Computed values

rutile GeO2 (P42/mnm), vacancy of Ge, charge -1, spin 1/2, about Cs symmetry, nucleus: Ge with 6 O at 1.77 to 1.96 Å, 3.48 Å from the atom with the most spin, mean of 2 alike
functional: hybrid DFT (HSE06)
remark: the state is in doubt
germanium-73 quadrupole coupling constant (QCC): 47.4 MHz
quadrupole asymmetry parameter: 0.43
net spin within the atom's Voronoi cell: 0.001 electrons

amorphous Si3N4 with 4.3 NH2 and 4.3 NH per nm², reaction Mo(CO)6 → Mo(CO)5* + CO at a full inhibitor layer of benzotriazole (bound by benzotriazole + NH2* → C6H4N3* + NH3; 3.4 per nm²), 1.16 nm² cell
functional: rev-vdW-DF2//r2SCAN+rVV10
remark: not checked against measurements; a higher saddle may lie on the way; from a constrained structure, not a true saddle; its edge-sharing tetrahedra may be unusually reactive; one patch of a glass that a learned potential made; the constraint may raise the top; the slab has a lower form
ΔE‡ relative to the separated reactants: 3.00 eV
transition-state energy relative to the adsorbed state: 3.50 eV
transition-state destabilization by the inhibitor (positive if raised), inhibited minus uninhibited surface at their respective best sites: 2.33 eV

dissociative electron ionisation of an isolated FeBr(CO)4 molecule giving neutral Fe(CO)4, Br⁺ and 2 outgoing electrons
functional: PBE0-D3(BJ)//ωB97X-D3(BJ)
remark: not checked against measurements; a ground state's spin is unsure
thermodynamic threshold energy at 0 K: 14.40 eV

hafnium monosilicide (Pnma), (210)-oriented surface, outer planes as cut: Si2/Hf2/Hf2/Si2 at depths of 0.0/0.2/0.7/0.8 Å, axes: 6.9 × 3.8 × 5.2 Å
functional: r2SCAN+rVV10//rev-vdW-DF2
remark: not checked against measurements
γ_surf: 1.9 J/m2

ZnO with 66.7% cation-site Mg doping in the layered-hexagonal (h-BN-type) phase, layers held planar, epitaxially strained to the (0001) plane of the wurtzite phase at -1% biaxial strain, single Mg32Zn16O48 SQS
functional: r2SCAN+rVV10
remark: not checked against measurements
a: 3.225 Å
cell length c: 4.540 Å

amorphous HfO2 with 6.7 OH per nm², reaction [C2H3O2]* + Ru(tmm)(CO)3 → [C2H3O2]Ru(tmm)(CO)2* + CO (Ru(tmm)(CO)3 = tricarbonyl(trimethylenemethane)ruthenium) at a full inhibitor layer of acetic acid (bound by AcOH + OH* → C2H3O2* + H2O; 6.7 per nm²), 1.19 nm² cell, gas at 10 Pa
functional: transition-state theory on HSE06-D3(BJ)//r2SCAN+rVV10
remark: not checked against measurements; an unconfirmed saddle; one patch of a glass that a learned potential made; with estimated vibrations
log10 of net reaction events per site per second at 150 °C, disregarding competing reactions: -17.0
log10 of net reaction events per site per second at 250 °C, disregarding competing reactions: -13.8
log10 of net reaction events per site per second at 350 °C, disregarding competing reactions: -11.6

sinoite (disilicon dinitride oxide), F_O–Vac_Si pair, charge -2, spin 1/2, about C1 symmetry, nucleus: Si with 1 O at 1.63 Å and 3 N at 1.68 to 1.76 Å, 1.68 Å from the atom with the most spin, mean of 2 alike
functional: DD-PBE0 on HSE06 geometries
remark: the isotropic part lacks core polarization
A_iso(²⁹Si): 33.6 MHz
silicon-29 dipolar hyperfine coupling constant (A∥ − A_iso)/2: -2.53 MHz

gaseous GeH(OH)3, name: trihydroxygermane
functional: ωB97X-D3(BJ)
charge on the Ge atom from Hirshfeld population analysis (HPA): 0.56 e
Hirshfeld partial charge on the terminal hydrogen bound to the central germanium: -0.03 e
Hirshfeld partial charge of each hydroxide ligand: -0.18 e

trisilylamine adsorbed on bare monoclinic ZrO2(-111), molecularly adsorbed at 0.75 per nm²
functional: ωB97M-V//r2SCAN+rVV10
remark: not checked against measurements; at best metastable, as a reacted form is lower in r2SCAN+rVV10
adsorbate binding energy Eb (more negative = stronger binding): -1.72 eV

oxygen vacancy in amorphous In–Ga–Zn–O (In:Ga:Zn = 4:2:3), mean of the values at the individual sites
functional: DD-PBE0 + transition-state theory with r2SCAN prefactors
remark: a learned potential made the glass; not checked against measurements
log10 k_hop(100 °C) in s⁻¹, minimum-Em vacancy jump, vacancy charge +2: 5.0
log10 k_hop(250 °C) in s⁻¹, minimum-Em vacancy jump, vacancy charge +2: 7.3
log10 k_hop(400 °C) in s⁻¹, minimum-Em vacancy jump, vacancy charge +2: 8.6

Si(100)-(2×1):H with one H on each dimer atom, etch step (*Ge)(*Si)(*SiH)SiH + HCl(g) → (*Ge)(*SiH)SiHCl + *SiH (HCl breaking the Si-Si back bond; Ge in place of one of the site's Si neighbours), A = 1.18 nm² per surface cell
functional: HSE06-D3(BJ)//r2SCAN+rVV10
remark: not checked against measurements; other bonds change too
reaction energy relative to the separated reactants: -0.23 eV

neutral aqueous hydrolysis of Si(OH)3–OSi(OH)3 (a cluster mimicking SiO2) at the Si–O bond, associative pathway in pure water, 4 extra explicit H2O
functional: ωB97M-V/SMD//B3LYP-D4
remark: this method missed its lab check
electronic complexation energy (reactant complex minus separated reactants): -74.4 kJ/mol
Eel(TS1) − Eel(separated reactants) for Si–O bond formation with 2 H transfers: -3.7 kJ/mol
ΔE_elec of the intermediate (adduct) vs. separated reactants: -6.8 kJ/mol
electronic energy ΔEel of the second TS (H transfer with rupture of the Si–O bond) referenced to the infinitely separated reactants: 0.3 kJ/mol
relative electronic energy of the product complex (separated reactants set to zero): -56.1 kJ/mol

interstitial H in amorphous In-Zn oxide (In:Zn = 5:1), mean over 6 sites with 2 In + 1 Zn around the hydroxyl's O
functional: hybrid DFT (HSE06)
remark: a learned potential made the glass; not checked against measurements
Em,min for one proton hop to another O, q = +1: 0.64 eV

dissociative electron attachment to gas-phase MoOF2 yielding F⁻ and MoOF
functional: B2GP-PLYP-D3(BJ)//ωB97X-D3(BJ)
remark: not checked against measurements
thermodynamic threshold energy at 0 K: 2.19 eV

aqueous Si(OH)2F-OSi(OH)3 + H3PO4 + H3O⁺ reaction (Si–O cleavage, SiO2 cluster model), associative route in 1 M pre-associated etchant with 3 extra explicit solvent waters
functional: ωB97M-V/SMD//B3LYP-D4
remark: this method missed its lab check
gas-phase electronic component of the free-energy barrier at 25 °C: -38.0 kJ/mol
contribution of implicit solvation to the free energy of activation at 25 °C: 20.1 kJ/mol
zero-point energy contribution to the Gibbs free energy of activation at 25 °C: 7.8 kJ/mol
thermal enthalpy component of the free energy barrier at 25 °C: -6.4 kJ/mol
entropy correction (-TΔS) to the Gibbs activation energy at 25 °C: 71.8 kJ/mol

gas-phase dissociation GeMe2(NH2)2 → GeMe2(NH2) + NH2
functional: ωB97M-V//ωB97X-D3(BJ)
remark: not checked against measurements
BDE(0 K): 3.72 eV

gas-phase reaction Hf(iBu)Cl3 → HfCl3 + iBu
functional: a collision-limit estimate on ωB97M-V//PBE0-D3(BJ)
remark: not checked against measurements
upper-limit estimate of log10(k∞ / s⁻¹) at T = 200 °C: -14.5
upper-limit estimate of log10(k∞ / s⁻¹) at T = 300 °C: -8.5
upper-limit estimate of log10(k∞ / s⁻¹) at T = 400 °C: -4.3

alpha-quartz silica, C_Si–H_i pair, charge 0, spin 1/2, about C1 symmetry, nucleus: O with 1 C at 1.37 Å and 1 Si at 1.65 Å, 1.37 Å from the atom with the most spin
functional: DD-PBE0 on HSE06 geometries
remark: this charge is never the stable one
¹⁷O A_iso: -11.6 MHz
oxygen-17 anisotropic hyperfine constant b, defined by A∥ = a + 2b: -16.7 MHz
oxygen-17 quadrupole coupling constant (QCC): -9.36 MHz
net spin within the atom's Voronoi cell: 0.083 electrons

amorphous Al2O3 with 7.2 F per nm², reaction AlI2* + F* → Al vacancy + AlFI2(g) at a top Al atom (originally bonded to 2 O and 2 F), 1.11 nm² cell
functional: RPBE//r2SCAN+rVV10
remark: not checked against measurements; a state may be metastable; one patch of a glass that a learned potential made; the surface is metastable, as it has a lower form
energy cost of releasing the etch product from the surface into the gas phase: 1.38 eV

Rh–ligand bond breaking in Rh(CH3CH(CH2)CH3)F2* to produce RhF2* + CH3CH(CH2)CH3* on the Al/Rh-terminated RhAl(110) slab
functional: rev-vdW-DF2
remark: this method puts whole depositions too far uphill
reaction energy with each species adsorbed separately: 0.33 eV

gas-phase ion-pair formation e⁻ + AlMe2I → AlMeI⁺ + CH3⁻ + e⁻
functional: ωB97M-V//ωB97X-D3(BJ)
remark: not checked against measurements
thermodynamic threshold energy at 0 K: 10.13 eV

Ru(0001) surface with a 1/4 ML p(2×2) oxygen adlayer in hcp hollow sites, surface O atom (bonded to 3 Ru, and to Si of the adsorbate; 0.4 Å above the adsorbate-free surface's top heavy atom) beside reacted SiMe3Cl (split into C3H9Si (on O) and Cl (on Ru)), areal coverage of 0.99 per square nanometer
functional: r2SCAN ΔSCF on r2SCAN+rVV10 geometries
remark: its lab check passed, but had no case like this; other products may be lower
O 1s core-level binding energy (CLBE, Fermi-level reference, aligned to one measured peak): 530.62 eV

clean (111) surface of copper, Cl atom (bonded to 3 Cu of the surface; one of 3 alike) of reacted SnCl4 (split into Cl2Sn (on Cu) and 2 × Cl (on Cu)), areal coverage of 1.14 per square nanometer
functional: r2SCAN+rVV10
remark: other products may be lower
shortest Cl–Cu_surf bond distance: 2.37 Å
Cl-Cu bond length to surface (max): 2.41 Å
vertical distance above the highest heavy atom of the adsorbate-free surface: 1.9 Å

non-crystalline InGaZnO4 formed by cooling at 3 kelvin per picosecond, O atom (bonded to 1 In, 1 Ga and 1 Zn; to 1 In, 2 Ga and 1 Zn without the defect; 2.59 Å from the defect) at interstitial H (charge -1; as a hydroxyl; nearest metals Ga at 2.4 Å, Ga at 2.4 Å, Zn at 2.5 Å, In at 3.1 Å and In at 3.2 Å)
functional: DFT (r2SCAN)
remark: not checked against measurements; a learned potential made the glass; metals trap two of the electrons, and in HSE06 such forms are almost never as stable as charge +1; includes a lasting rearrangement of the glass; without the cell's charged background, about 0.2 eV higher per unit of positive charge; with the core hole its sign may differ
O 1s XPS binding energy shift (initial-state approximation) referenced to the mean of all O sites in the defect-free film: -0.18 eV
ΔEB(O 1s, initial state) with respect to the same site in the defect-free cell: -0.65 eV

amorphous phase of In-Ga-Zn-O with 3:1:2 cation stoichiometry, O atom (neighbours Zn at 1.99 Å (which has 4 O), In at 2.03 Å (4 O), In at 2.33 Å (4 O), In at 2.38 Å (6 O); 3.02 Å from the defect) at an O vacancy (charge +1; the missing O was bonded to 3 In; nearest metals In at 2.1 Å, In at 2.3 Å, In at 3.0 Å, Zn at 3.4 Å and Zn at 3.4 Å)
functional: LAK on r2SCAN geometries
remark: a learned potential made the glass; it may ionize in a larger cell; this form is never the stable one in HSE06
s contribution to the local spin moment in the PAW sphere: 0.010 electrons
p spin population ρp inside the atom's PAW sphere: 0.092 electrons

MoSe2/MoSe2/WSe2 trilayer (bottom to top) with AbA BaB AcA stacking, anion positions in capital letters, lowest plane first, strained to remove the lattice mismatch
functional: HSE06 on r2SCAN+rVV10 geometries
remark: not checked against measurements
layer 2 contribution to the CBM (layers counted from the bottom): 53 %
layer 3 contribution to the CBM (layers counted from the bottom): 6 %

gas-phase ion-pair formation e⁻ + AlEt2Cl → AlEtCl⁻ + C2H5⁺ + e⁻
functional: r2SCAN-D4//ωB97X-D3(BJ)
remark: not checked against measurements
thermodynamic threshold energy at 0 K: 9.89 eV

near-interface oxygen vacancy in a-Al2O3/a-InGaZnO4, 0.4 Å into the amorphous Al2O3 from interface 2, total charge 0, reaction: the O vacancy + H2 → 2 H on its cations
functional: r2SCAN+rVV10 + transition-state theory with a kT/h prefactor
remark: one path at one site in one model; the H2 is bound to the site; not checked against measurements
log10 of the backward rate constant in s⁻¹, including ZPE correction, at 125 °C: 0.7
log10 of the backward rate constant in s⁻¹, including ZPE correction, at 400 °C: 5.9

Ir interstitial in a-Ni50Ta50, inserted into the largest voids, then relaxed, average over sites
functional: DFT (r2SCAN)
remark: this method missed its lab check; a learned potential made the glass; single hops understate the barrier to diffusion
smallest single-jump activation barrier: 1.70 eV

rutile-phase TiO2 containing 2 Y in place of Ti and 1 vacant O site per 24 formula units, most stable configuration found, cell and ions fully relaxed, P1 symmetry, ideal rutile axes (a ≤ b)
functional: DFT-LDA
remark: not checked against measurements; the rutile cell can't hold a distortion that may lower it; the cell is polar, so this may be a frozen ferroelectric's response; undoped rutile TiO2 comes out much too soft; includes local shifts around the defects
polarization P from ionic displacements and formal charges: 6.4 μC/cm2

Mo(CO)6* + O* → Mo(CO)5* + CO2* on Mo(110) (4.6 O/nm² precoverage), lateral cell area: 1.75 nm²
functional: r2SCAN+rVV10//rev-vdW-DF2
remark: the same calculation in rev-vdW-DF2 missed its lab check on clean surfaces' barriers; the barrier may be too high, as the path starts above the reactants' lowest state
activation barrier with respect to the separately adsorbed reactants: 1.95 eV

an isolated pair of neutral Mg and Kr atoms, lowest electronic state found, the interaction energy over the bare nuclei's repulsion
functional: scalar-relativistic r2SCAN
remark: not checked against measurements
φ(r = 3 Å): 0.000136
φ(r = 3.25 Å): 8.03e-05
φ(r = 3.5 Å): 4.41e-05
φ(r = 3.75 Å): 2.18e-05